{"compound": "NbTaTe4", "space_group": "P3m1, No. 156", "system": "superlattice, 2/2 stacking", "method": "HSE06+D3(BJ)", "electronic density of states near the Fermi level (within about 0.4 eV) [states/eV per atom]": 0.638}
{"compound": "CaNi3Ru2", "space_group": "P6/mmm, No. 191", "method": "GGA-PBEsol", "electronic density of states near the Fermi level (within about 0.4 eV) [states/eV per atom]": 1.468, "spin polarization near the Fermi level [%]": -12.09, "largest local magnetic moment (spin contribution) [μ_B]": 0.318}
{"compound": "ZrNiAuSi2", "space_group": "I-4m2", "method": "WC", "electronic density of states near the Fermi level (within about 0.4 eV) [states/eV per atom]": 0.385}
{"compound": "HfSnTe4", "space_group": "P3m1, No. 156", "system": "superlattice, 1/1 stacking", "method": "SOGGA", "electronic density of states near the Fermi level (within about 0.4 eV) [states/eV per atom]": 0.427}
{"compound": "Nb2S", "space_group": "P4/nmm, No. 129", "method": "DFT-LDA", "electronic density of states near the Fermi level (within about 0.4 eV) [states/eV per atom]": 0.598}
{"compound": "S5Se2Sn2TeZr2", "space_group": "P3m1, No. 156", "system": "superlattice, 4/4 stacking", "method": "HSE06+D3(BJ)", "electronic density of states near the Fermi level (within about 0.4 eV) [states/eV per atom]": 0.103}
{"compound": "ZrIr2Sn", "space_group": "Cmcm", "method": "MGGAC", "electronic density of states near the Fermi level (within about 0.4 eV) [states/eV per atom]": 0.379}
{"compound": "CoPtRhW", "space_group": "Ama2, No. 40", "system": "superlattice, 1/1 stacking", "method": "HSE", "electronic density of states near the Fermi level (within about 0.4 eV) [states/eV per atom]": 0.473, "spin polarization near the Fermi level [%]": 4.60, "largest local magnetic moment (spin contribution) [μ_B]": 2.068}
{"compound": "Al2VZn", "space_group": "I-4m2, No. 119", "method": "WC", "electronic density of states near the Fermi level (within about 0.4 eV) [states/eV per atom]": 0.593}
{"compound": "Cu3Au-type Ir3Nb", "method": "r²SCAN", "electronic density of states near the Fermi level (within about 0.4 eV) [states/eV per atom]": 0.387}
{"compound": "Sr6Sn2O", "space_group": "P-3m1", "method": "WC", "remark": "doubtful: the average over energy may be far from the value at the Fermi level itself, and can even change the other way", "electronic density of states near the Fermi level (within about 0.4 eV) [states/eV per atom]": 0.330}
{"compound": "Al3Hf2Os", "space_group": "P63/mmc, No. 194", "method": "HSE", "electronic density of states near the Fermi level (within about 0.4 eV) [states/eV per atom]": 0.465}
{"compound": "NbTi", "space_group": "Pmmn, No. 59", "method": "r2SCAN+SOC", "electronic density of states near the Fermi level (within about 0.4 eV) [states/eV per atom]": 1.578}
{"compound": "AgMoNb2Ru4", "space_group": "P4/mmm, No. 123", "method": "r²SCAN", "electronic density of states near the Fermi level (within about 0.4 eV) [states/eV per atom]": 0.768}
{"compound": "NbPt3", "space_group": "I4/mmm, No. 139", "method": "GGA-PBEsol", "electronic density of states near the Fermi level (within about 0.4 eV) [states/eV per atom]": 0.558}
{"compound": "BaNi2Si4SrZn2", "space_group": "C222, No. 21", "method": "HSE", "electronic density of states near the Fermi level (within about 0.4 eV) [states/eV per atom]": 0.357}
{"compound": "LaNiCu2", "space_group": "R3m", "method": "HSE", "electronic density of states near the Fermi level (within about 0.4 eV) [states/eV per atom]": 0.423}
{"compound": "GeRu2Si", "space_group": "R-3m, No. 166", "system": "superlattice, 4/4 stacking", "method": "EV93", "electronic density of states near the Fermi level (within about 0.4 eV) [states/eV per atom]": 0.209}
{"compound": "CuPt3RhTa", "space_group": "R3m, No. 160", "method": "GGA-PBEsol", "electronic density of states near the Fermi level (within about 0.4 eV) [states/eV per atom]": 0.777}
{"compound": "AlAuCuSc4Zn", "space_group": "R3m, No. 160", "system": "superlattice, 1/1 stacking", "method": "DFT-LDA", "electronic density of states near the Fermi level (within about 0.4 eV) [states/eV per atom]": 0.907}
{"compound": "AgHf", "space_group": "P4/nmm, No. 129", "method": "r2SCAN-L", "electronic density of states near the Fermi level (within about 0.4 eV) [states/eV per atom]": 0.509}
{"compound": "BaAg2Sb2", "space_group": "I4/mmm", "method": "HSE12s", "electronic density of states near the Fermi level (within about 0.4 eV) [states/eV per atom]": 0.281}
{"compound": "AuLi2Sb", "space_group": "F-43m, No. 216", "method": "WC", "electronic density of states near the Fermi level (within about 0.4 eV) [states/eV per atom]": 0.100}
{"compound": "HfRh2As2", "space_group": "P-3m1", "method": "vdW-DF", "electronic density of states near the Fermi level (within about 0.4 eV) [states/eV per atom]": 0.538}
{"compound": "Cr2V", "space_group": "I4/mmm, No. 139", "method": "GGA-PBEsol", "electronic density of states near the Fermi level (within about 0.4 eV) [states/eV per atom]": 0.620}
{"compound": "Gd2O2Sb", "space_group": "I4/mmm, No. 139", "method": "GGA-PBEsol", "electronic density of states near the Fermi level (within about 0.4 eV) [states/eV per atom]": 0.152, "spin polarization near the Fermi level [%]": -7.53, "largest local magnetic moment (spin contribution) [μ_B]": 6.830}
{"compound": "VMoMnGe", "space_group": "F-43m", "method": "r²SCAN", "remark": "not the ground state; doubtful", "electronic density of states near the Fermi level (within about 0.4 eV) [states/eV per atom]": 0.483, "spin polarization near the Fermi level [%]": -79.91, "largest local magnetic moment (spin contribution) [μ_B]": 2.384}
{"compound": "Ca2Cu3Ga", "space_group": "R-3m", "method": "r2SCAN+SOC", "electronic density of states near the Fermi level (within about 0.4 eV) [states/eV per atom]": 0.471}
{"compound": "CoIrMo2", "space_group": "I4/mmm, No. 139", "method": "r2SCAN+rVV10", "electronic density of states near the Fermi level (within about 0.4 eV) [states/eV per atom]": 0.593}
{"compound": "MgPt2Ta", "space_group": "P4/mmm, No. 123", "method": "OFR2", "electronic density of states near the Fermi level (within about 0.4 eV) [states/eV per atom]": 0.416}
{"compound": "epsilon-Cu3Sn", "space_group": "Pmmn, No. 59", "method": "BEEF-vdW", "electronic density of states near the Fermi level (within about 0.4 eV) [states/eV per atom]": 0.260}
{"compound": "Au2CaSrZn2", "space_group": "P21/c, No. 14", "system": "superlattice, 2/2 stacking", "method": "r²SCAN", "electronic density of states near the Fermi level (within about 0.4 eV) [states/eV per atom]": 0.500}